First-principles data

Task: estimate the r²SCAN+U result for MnF2 (space group P42/nmc).
Answer: net magnetic moment μ 0.00 Bohr magnetons per atom

Task: estimate the r²SCAN+rVV10 result for tetragonal calcium hydride bromide (CaHBr) (space group P4/nmm, No. 129).
Answer: net magnetic moment μ 0.00 Bohr magnetons per atom

Task: estimate the r²SCAN+rVV10 result for CsSrI3 (space group Cmcm).
Answer: net magnetic moment μ 0.00 Bohr magnetons per atom

Task: estimate the r²SCAN+rVV10 result for orthorhombic CaLiSb (space group Pnma, No. 62).
Answer: net magnetic moment μ 0.00 Bohr magnetons per atom

Task: estimate the r2SCAN result for tetragonal Hg2SrF6 (space group I4/mmm, No. 139).
Answer: net magnetic moment μ 0.00 Bohr magnetons per atom

Q: What does rev-vdW-DF2 give for rhombohedral SnLiF3 (space group R3m, No. 160)?
A: The net magnetic moment μ is 0.00 Bohr magnetons per atom.

Q: What does r2SCAN give for orthorhombic magnesium orthoborate (Mg3(BO3)2) (space group Pnnm, No. 58)?
A: The net magnetic moment μ is 0.00 Bohr magnetons per atom.

Q: What does r2SCAN give for LaY6Ni (space group P-3m1)?
A: The net magnetic moment μ is 0.00 Bohr magnetons per atom.

Q: What does r2SCAN give for trigonal Ir3RhB (space group P3m1, No. 156)?
A: The net magnetic moment μ is 0.00 Bohr magnetons per atom.

Task: estimate the PBEsol result for tetragonal TcHfH (space group P4/mmm, No. 123).
Answer: net magnetic moment μ 0.00 Bohr magnetons per atom

Task: estimate the r²SCAN+rVV10 result for Rb2AuBi (space group Cmcm).
Answer: net magnetic moment μ 0.00 Bohr magnetons per atom

Task: estimate the r²SCAN+rVV10 result for rhombohedral LaCaN2H (space group R3m, No. 160).
Answer: net magnetic moment μ 0.00 Bohr magnetons per atom

Task: estimate the HSE06 result for hexagonal Pb2BaCl3F3 (space group P-62m, No. 189).
Answer: net magnetic moment μ 0.00 Bohr magnetons per atom

Task: estimate the HSE06 result for tetragonal PbSiO4 (space group I41/amd, No. 141).
Answer: net magnetic moment μ 0.00 Bohr magnetons per atom

Task: estimate the r²SCAN+rVV10 result for monoclinic CdCaSb2 (space group P21/m, No. 11).
Answer: net magnetic moment μ 0.00 Bohr magnetons per atom

Task: estimate the r2SCAN result for rhombohedral Al4CaLi (space group R-3m, No. 166).
Answer: net magnetic moment μ 0.00 Bohr magnetons per atom

Q: What does r2SCAN give for smithsonite (zinc carbonate)?
A: The net magnetic moment μ is 0.00 Bohr magnetons per atom.

Q: What does optB86b-vdW give for trigonal NbIn3S2 (space group P-3m1, No. 164)?
A: The net magnetic moment μ is 0.00 Bohr magnetons per atom.

Q: What does optB86b-vdW give for trigonal Sn2Sb2Te5 (space group P-3m1, No. 164)?
A: The net magnetic moment μ is 0.00 Bohr magnetons per atom.

Q: What does r2SCAN give for tetragonal GaIn4Hg6 (space group P4/mmm, No. 123)?
A: The net magnetic moment μ is 0.00 Bohr magnetons per atom.

Task: estimate the r2SCAN result for tetragonal GaPbI5 (space group P4/n, No. 85).
Answer: net magnetic moment μ 0.00 Bohr magnetons per atom

Q: What does PBEsol give for tetragonal MoScSi (space group P4/nmm, No. 129)?
A: The net magnetic moment μ is 0.00 Bohr magnetons per atom.

Q: What does r2SCAN give for orthorhombic Sn2LaNaSe4 (space group Fmm2, No. 42)?
A: The net magnetic moment μ is 0.00 Bohr magnetons per atom.

Q: What does r²SCAN+rVV10 give for orthorhombic HgAu2K3 (space group Cmcm, No. 63)?
A: The net magnetic moment μ is 0.00 Bohr magnetons per atom.